Compound & Space group & Case & Theory & Remark & Result & experiment \\
\hline
Bi$_{4}$Cd$_{2}$CaBa & Imma & - & LDA & doubtful & average DOS within approximately ±0.4 eV of the Fermi level 0.341 states/eV per atom & - \\
Al$_{4}$Ni$_{3}$CoMn$_{8}$ & P-43m & +0.8% uniaxial deformation along [110] & PBEsol & doubtful & average DOS within approximately ±0.4 eV of the Fermi level 0.849 states/eV per atom; spin polarization near E$_{F}$ -0.73 %; maximum site-projected spin moment 2.619 μB; energy difference ΔE with respect to the unstrained lattice 0.265 meV per atom; σ$_{uniaxial}$ (tensile > 0) 1.050 GPa & - \\
monteponite (CdO) & - & - & rev-vdW-DF2 & - & average DOS within approximately ±0.4 eV of the Fermi level 0.327 states/eV per atom; isotropic shear modulus μ (Hill approximation) 48.30 GPa; Young's modulus (Voigt–Reuss–Hill average) 129.6 GPa; v$_{L}$ (polycrystal) 5.013 km/s; speed of sound (shear waves, polycrystal) 2.458 km/s; elastic Debye temperature θ$_{D}$ 346.6 K & Debye temperature = 450 K \\
PtRhNiAl3 & P4mm & - & r2SCAN+SOC & - & average DOS within approximately ±0.4 eV of the Fermi level 0.380 states/eV per atom; E − E(I4/mmm ordering) 9.926 meV per atom & - \\
ordered HfS$_{1.5}$Te$_{0.5}$ & C2/m & +2% uniaxial deformation along [010] & rev-vdW-DF2 & - & average DOS within approximately ±0.4 eV of the Fermi level 0.128 states/eV per atom; energy difference ΔE with respect to the unstrained lattice 2.599 meV per atom; σ$_{uniaxial}$ (tensile > 0) 1.907 GPa & - \\
PtNiTa & C2/m & 6 GPa & BLYP & doubtful: the average over energy may be far from the value at the Fermi level itself, and can even change the other way & average DOS within approximately ±0.4 eV of the Fermi level 0.500 states/eV per atom & - \\
C12H8Br2AuN4 & P-1 & at 10 GPa & rVV10 & doubtful: the cell isn't fully relaxed & average DOS within approximately ±0.4 eV of the Fermi level 0.101 states/eV per atom & - \\
Ti$_{6}$C$_{3}$N$_{2}$ & C2/m & under biaxial strain of -3% in the (010) plane & PBEsol & - & average DOS within approximately ±0.4 eV of the Fermi level 0.334 states/eV per atom; energy difference ΔE with respect to the unstrained lattice 32.34 meV per atom; mean biaxial stress (tension positive) -16.86 GPa & - \\
MoCo2Pt & I4/mmm & - & TPSS & - & average DOS within approximately ±0.4 eV of the Fermi level 1.009 states/eV per atom; maximum site-projected spin moment 1.267 μB & - \\
Hg$_{2}$Mg$_{4}$STe$_{5}$ & P3m1 & - & PBEsol & - & average DOS within approximately ±0.4 eV of the Fermi level 0.311 states/eV per atom & - \\
SnHf$_{3}$S$_{5}$Te$_{3}$ & P3m1 & - & optB88-vdW & - & average DOS within approximately ±0.4 eV of the Fermi level 0.307 states/eV per atom & - \\
VTi$_{2}$Te$_{4}$ & P-1 & under biaxial strain of +0.8% in the (001) plane & r2SCAN & - & average DOS within approximately ±0.4 eV of the Fermi level 0.423 states/eV per atom; spin polarization near E$_{F}$ 73.50 %; maximum site-projected spin moment 2.528 μB & - \\